DFT results

According to Boltzmann equation in r2SCAN, Cd5TeS4 (I-4) (temperature: 300) has an orientation-averaged phonon thermal conductivity at room temperature from r²SCAN Boltzmann transport calculations of 5.70 W/m·K, a smallest eigenvalue of the κL tensor at room temperature (r2SCAN-BTE) of 5.06 W/m·K, a ratio of maximum to minimum directional lattice thermal conductivity at room temperature from the Boltzmann transport equation with the r2SCAN functional of 1.19, a mean fractional phonon linewidth at room temperature from r²SCAN Boltzmann transport calculations of 1.18 % and a fraction of the phonon thermal conductivity carried by interband tunneling at room temperature (r2SCAN BTE) of 1.71 %.
At the full matrix elements in PBEsol, on HSE06's bands level, trigonal SrAs₂O₆ (P3̄1m, trigonal) shows an electron mobility calculated with full electron–phonon matrix elements of 65 cm2/V·s.
At the DFT-r2SCAN level, hexagonal Nb₃S₄ (P6₃/m, hexagonal) shows a magnetic moment of 0.0 Bohr magnetons per atom.
At the DFT-r2SCAN level, InO (I4/mmm) shows a maximum directional lattice thermal conductivity at room temperature from the Boltzmann transport equation with r2SCAN of 25.13 W/m·K and a κL(isotopically pure)/κL(natural) − 1 (r2SCAN, 300 K) of 0.1 %.
According to DFT-r2SCAN, tetragonal ZnInAlSe₄ (I4̄, tetragonal) has a maximum electromechanical coupling coefficient k_t² of 0.537 %, a maximum longitudinal piezoelectric coefficient d33 of 3.2 pC/N, a maximum longitudinal piezoelectric constant e33 of 0.19 C m⁻², a maximum effective transverse piezoelectric coefficient e31,f of 0.19 C m⁻², a maximum longitudinal piezoelectric voltage coefficient of 38.1 mV m/N and a maximum energy harvesting figure of merit e31,f²/ε of 0.5 GPa.
At the r2SCAN+rVV10 level, rhombohedral AgRhS₂ (R3̄m, rhombohedral) shows a theoretical density of 5.99 g/cc, a decomposition energy ΔEd (compound minus competing phases) of -5 meV atom⁻¹ and an atomization energy per atom of 4.24 eV/atom.
According to linear response in r2SCAN, orthorhombic Ca₃Al₂Ge₂ (Immm, orthorhombic) has an electron-phonon mass enhancement parameter λ of 0.28.
According to DFT-r2SCAN, orthorhombic HfZnAl₂ (Cmcm, orthorhombic) has a cell volume per atom of 17 Å3/atom.
According to r2SCAN+rVV10, cubic La₃SnC (Pm3̄m, cubic) has a ΔHf of -0.6 eV/atom.
According to Ziman's formula (on r2SCAN's electron-phonon coupling, with PBEsol's spin-orbit correction), monoclinic Ac₃Cu₂Ge₄ (C2/m, monoclinic) has a phonon-limited TCR at room temperature (r2SCAN, including any SOC correction) of 0.350 % per K.
At the DFT-r2SCAN level, tetragonal ZrCu₄Si₃ (P4/mmm, tetragonal) shows a ΔHf of -0.3 eV/atom.
According to r2SCAN+U, trigonal LiMnFeF₆ (P321, trigonal) has a theoretical density of 3.72 g/cc and a decomposition energy ΔEd (compound minus competing phases) of 12 meV atom⁻¹.
According to r2SCAN+rVV10, cubic Cu₃VSe₄ (P4̄3m, cubic) has a theoretical density of 5.47 g/cc, a decomposition energy ΔEd (compound minus competing phases) of -100 meV atom⁻¹ and an atomization energy per atom of 4.07 eV/atom.
At the DFT-r2SCAN level, orthorhombic Ce₃Sn₇ (Cmmm, orthorhombic) shows a maximum local magnetic moment of 0.98 μB, a saturation magnetization of 0.00 T, a magnitude of the spin polarisation P at the Fermi energy of 0.00 % and an energy change from FM to the most stable non-FM ordering of -9 meV per magnetic atom.
According to r2SCAN+rVV10, LaSc3S6 (P21/m) has a cell volume per atom of 21 Å3/atom.
At the DFT-r2SCAN level, PbNb8O14 (Pbam) shows a magnetic moment of 0.0 Bohr magnetons per atom.
At the DD-RSH-CAM with spin-orbit coupling level, tetragonal HgCdBe₂S₄ (I4̄2m, tetragonal) shows a calculated smallest vertical gap relative to the band gap Eg, both from DD-RSH-CAM of 0.00 eV.
At the DFT-r2SCAN level, monoclinic Ba₃Ge₂N₂ (P2₁/m, monoclinic) shows a resistivity ρ at 300 K of 65 μΩ cm.
At the DFT-r2SCAN level, Ti4ZnIn3 (P4/mmm) shows a ΔHf of -0.3 eV/atom.
At the B3LYP level, monoclinic Y₂ScN₃ (C2/m, monoclinic) shows a calculated bandgap of 1.5 eV.
According to DFT-r2SCAN, Cu2InSn2 (P4/nmm) has a theoretical density of 7.61 g/cc, a decomposition energy ΔEd (compound minus competing phases) of 215 meV atom⁻¹, an atomization energy per atom of 3.13 eV/atom and a DOS at EF of 0.40 per eV per atom.
At the r2SCAN+rVV10 level, monoclinic Cs₃TmS₃ (C2/m, monoclinic) shows a cell volume per atom of 39 Å3/atom.
At the DFT-r2SCAN level, the (101) surface of RbNa2NbO4 (I-42m) shows an ionisation energy of 4.8 eV.
At the DFT-r2SCAN level, a tetragonal Fe₃Rh(210) slab (P4/mmm, tetragonal) shows a surface energy per unit area of 2.5 J/m².
At the DFT-r2SCAN level, tetragonal Hg₂Cd (I4/mmm, tetragonal) shows a ΔHf of 0.0 eV/atom.
At the r2SCANh level, cubic Sc₃Al₅O₁₂ (Ia3̄d, cubic) (remark: without LO-TO splitting) shows an ω_max(Γ) of 937 cm-1.
At the DFT-r2SCAN level, rhombohedral Y₃ZrN₄ (R3̄m, rhombohedral) shows a theoretical density of 6.20 g/cc, a decomposition energy ΔEd (compound minus competing phases) of 10 meV atom⁻¹, an atomization energy per atom of 6.62 eV/atom and a DOS at EF of 0.16 per eV per atom.
According to DFT-r2SCAN, trigonal ZnTiN₂ (P3m1, trigonal) has a ΔHf of -1.0 eV/atom.
According to r2SCAN+rVV10, NbAsO5 (C2/c) has a calculated bandgap of 2.8 eV.
According to DFT-r2SCAN, a cubic NiGaGe(110) slab (F4̄3m, cubic) (without spin polarization) has a vacuum work function of 4.8 eV.
At the harmonic phonons in HSE06 (as a correction to r2SCAN's) level, ZnBeO2 (Pna21) shows a wavenumber of the lowest-lying q = 0 optical phonon at the HSE06 level (negative for an unstable mode) of 130 cm-1, a highest Γ-point phonon frequency without LO-TO splitting (HSE06) of 822 cm-1, a wavenumber of the softest cell-doubling phonon with the HSE06 hybrid functional (negative when imaginary) of 100 cm-1, a HSE06 imaginary soft-mode frequency (most negative value, 0 if none) of 0 cm-1, a maximum phonon frequency (HSE06) of 918 cm-1 and an average phonon frequency (HSE06) of 465 cm-1.
According to r2SCAN+rVV10, an orthorhombic Ba₂CuSn₃(012) slab (Fmmm, orthorhombic) has a surface energy per unit area of 0.7 J/m².